{"formula": "HfNb₃Se₂", "sg": "#8", "xc": "r²SCAN+rVV10", "volume [Å³ per atom]": 20.2}
{"formula": "ZnSn₃O₇", "sg": "#173", "xc": "DFT (r2SCAN)", "volume [Å³ per atom]": 11.9}